Computed values

Task: estimate the r²SCAN result for ScIn (P4/mmm).
Answer: unscreened plasma energy of free electrons 4.05 eV, least unscreened plasma energy over polarisations 3.81 eV, lowest plasmon 13.07 eV, sunlight absorbed by an opaque piece 47 %, daylight through a 10 nm film 26 % and width of hyperbolic range 0.00 eV

Task: estimate the r²SCAN result for CdHg₂La (Fm3̄m).
Answer: unscreened plasma energy of free electrons 5.98 eV, lowest plasmon 9.14 eV, plasmonic quality −ε1/ε2 at 633 nm 1.1, sunlight absorbed by an opaque piece 32 %, daylight through a 10 nm film 40 % and mean interband ε2 from 800 to 2500 nm 38

Task: estimate the r²SCAN result for ZnPt₆Hf (P4/mmm).
Answer: unscreened plasma energy of free electrons 4.53 eV, least unscreened plasma energy over polarisations 4.26 eV, lowest plasmon 21.77 eV, sunlight absorbed by an opaque piece 41 %, daylight through a 10 nm film 14 % and width of hyperbolic range 0.00 eV

Task: estimate the r²SCAN result for PtTi₃C (Imma).
Answer: unscreened plasma energy of free electrons 2.69 eV, least unscreened plasma energy over polarisations 2.41 eV, lowest plasmon 11.28 eV, sunlight absorbed by an opaque piece 48 %, daylight through a 10 nm film 27 % and width of hyperbolic range 0.00 eV

Task: estimate the r²SCAN result for CuNb₂P (P2₁/m).
Answer: unscreened plasma energy of free electrons 2.57 eV, least unscreened plasma energy over polarisations 2.25 eV, lowest plasmon 19.62 eV, sunlight absorbed by an opaque piece 44 %, daylight through a 10 nm film 21 % and width of hyperbolic range 0.00 eV

Task: estimate the r²SCAN result for Zr3Pt3Zn2Al (Amm2).
Answer: unscreened plasma energy of free electrons 3.58 eV, least unscreened plasma energy over polarisations 2.15 eV, lowest plasmon 14.90 eV, sunlight absorbed by an opaque piece 44 %, daylight through a 10 nm film 19 % and width of hyperbolic range 0.00 eV

Task: estimate the r²SCAN result for NiSrSi₂ (R3̄m).
Answer: unscreened plasma energy of free electrons 4.49 eV, least unscreened plasma energy over polarisations 3.30 eV, lowest plasmon 14.72 eV, sunlight absorbed by an opaque piece 54 %, daylight through a 10 nm film 44 % and width of hyperbolic range 0.00 eV

Task: estimate the r²SCAN result for Nb2Co2Pd (P4/mbm).
Answer: unscreened plasma energy of free electrons 2.83 eV, least unscreened plasma energy over polarisations 2.49 eV, lowest plasmon 14.58 eV, sunlight absorbed by an opaque piece 42 %, daylight through a 10 nm film 16 % and width of hyperbolic range 0.00 eV

Task: estimate the r²SCAN result for NiMg₄La (Pmma).
Answer: unscreened plasma energy of free electrons 3.39 eV, least unscreened plasma energy over polarisations 2.77 eV, lowest plasmon 11.41 eV, plasmonic quality −ε1/ε2 at 633 nm 0.57, sunlight absorbed by an opaque piece 35 % and daylight through a 10 nm film 26 %

Q: What does r²SCAN give for SnAg₂Ca₅ (I4/mcm)?
A: The unscreened plasma energy of free electrons is 2.02 eV, the least unscreened plasma energy over polarisations is 1.96 eV, the lowest plasmon is 10.35 eV, the plasmonic quality −ε1/ε2 at 633 nm is 0.53, the sunlight absorbed by an opaque piece is 41 % and the daylight through a 10 nm film is 39 %.

Q: What does r²SCAN give for Zr2NbRu5B2 (P4/mbm)?
A: The unscreened plasma energy of free electrons is 2.87 eV, the least unscreened plasma energy over polarisations is 2.82 eV, the lowest plasmon is 23.40 eV, the sunlight absorbed by an opaque piece is 46 %, the daylight through a 10 nm film is 13 % and the width of hyperbolic range is 0.00 eV.

Task: estimate the r²SCAN result for PtMo₆Ge (Pm3̄).
Answer: unscreened plasma energy of free electrons 3.48 eV, lowest plasmon 18.22 eV, sunlight absorbed by an opaque piece 34 %, daylight through a 10 nm film 10 % and mean interband ε2 from 800 to 2500 nm 67

Task: estimate the r²SCAN result for AuPd₁₄Nb (P4/mmm).
Answer: unscreened plasma energy of free electrons 4.07 eV, least unscreened plasma energy over polarisations 3.49 eV, lowest plasmon 8.15 eV, plasmonic quality −ε1/ε2 at 633 nm 0.56, sunlight absorbed by an opaque piece 29 % and daylight through a 10 nm film 19 %

Task: estimate the r²SCAN result for PdRuY₂ (P4/mmm).
Answer: unscreened plasma energy of free electrons 3.75 eV, least unscreened plasma energy over polarisations 2.73 eV, lowest plasmon 11.49 eV, plasmonic quality −ε1/ε2 at 633 nm 0.22, sunlight absorbed by an opaque piece 40 % and daylight through a 10 nm film 30 %

Task: estimate the r²SCAN result for Y2Zn3Ga4Al (P-4m2).
Answer: unscreened plasma energy of free electrons 4.41 eV, least unscreened plasma energy over polarisations 3.31 eV, lowest plasmon 14.15 eV, sunlight absorbed by an opaque piece 40 %, daylight through a 10 nm film 15 % and width of hyperbolic range 0.00 eV

Task: estimate the r²SCAN result for Sc₄CaS₆ (Cmcm).
Answer: unscreened plasma energy of free electrons 2.73 eV, least unscreened plasma energy over polarisations 0.67 eV, lowest plasmon 1.57 eV, width of clear window above plasmon 0.32 eV, sunlight absorbed by an opaque piece 65 % and daylight through a 10 nm film 86 %

Q: What does r²SCAN give for InNi₄Sr₂As₃ (P4̄m2)?
A: The unscreened plasma energy of free electrons is 4.15 eV, the least unscreened plasma energy over polarisations is 3.46 eV, the lowest plasmon is 14.78 eV, the plasmonic quality −ε1/ε2 at 633 nm is 0.40, the sunlight absorbed by an opaque piece is 45 % and the daylight through a 10 nm film is 46 %.

Task: estimate the r²SCAN result for Rb2NaCdF6 (Fm-3m).
Answer: unscreened plasma energy of free electrons 0.70 eV, lowest plasmon 0.63 eV, width of clear window above plasmon 0.36 eV, sunlight absorbed by an opaque piece 84 %, daylight through a 10 nm film 73 % and mean interband ε2 from 800 to 2500 nm 1.6

Task: estimate the r²SCAN result for Ga₂AgRhLa (P4/nmm).
Answer: unscreened plasma energy of free electrons 4.38 eV, least unscreened plasma energy over polarisations 3.91 eV, lowest plasmon 12.60 eV, plasmonic quality −ε1/ε2 at 633 nm 0.44, sunlight absorbed by an opaque piece 38 % and daylight through a 10 nm film 30 %

Q: What does r²SCAN give for GaTi₂B₂ (Cmmm)?
A: The unscreened plasma energy of free electrons is 3.45 eV, the least unscreened plasma energy over polarisations is 2.82 eV, the lowest plasmon is 19.69 eV, the sunlight absorbed by an opaque piece is 48 %, the daylight through a 10 nm film is 27 % and the width of hyperbolic range is 0.00 eV.

Task: estimate the r²SCAN result for AlGaBa (Cm).
Answer: unscreened plasma energy of free electrons 3.15 eV, least unscreened plasma energy over polarisations 2.20 eV, lowest plasmon 10.85 eV, sunlight absorbed by an opaque piece 50 %, daylight through a 10 nm film 27 % and width of hyperbolic range 0.00 eV

Task: estimate the r²SCAN result for ZnPd₂Ti₂ (P4/mbm).
Answer: unscreened plasma energy of free electrons 3.42 eV, least unscreened plasma energy over polarisations 2.62 eV, lowest plasmon 11.74 eV, plasmonic quality −ε1/ε2 at 633 nm 0.14, sunlight absorbed by an opaque piece 39 % and daylight through a 10 nm film 19 %

Task: estimate the r²SCAN result for SrBaGe₃ (Cmmm).
Answer: unscreened plasma energy of free electrons 2.05 eV, least unscreened plasma energy over polarisations 0.76 eV, lowest plasmon 11.77 eV, sunlight absorbed by an opaque piece 59 %, daylight through a 10 nm film 37 % and width of hyperbolic range 0.70 eV

Q: What does r²SCAN give for Fe2TiAl (P4/mmm)?
A: The unscreened plasma energy of free electrons is 4.41 eV, the least unscreened plasma energy over polarisations is 3.85 eV, the lowest plasmon is 17.86 eV, the sunlight absorbed by an opaque piece is 45 %, the daylight through a 10 nm film is 23 % and the width of hyperbolic range is 0.00 eV.